DFT results

| crystal | symmetry | case | theory | remark | result | experimental value |
|---|---|---|---|---|---|---|
| 2H-WSe$_2$ | - | at a pressure of 2 GPa | GW (G0W0@LDA) | doubtful | calculated band gap 1.2 eV | WSe2 (layer-type, P63/mmc) at ambient pressure: band gap 1.2 eV |
| RuAgO3 | Fd-3m | - | MACE-MPA-0 (machine-learned potential) | - | formation energy -0.8 eV/atom | - |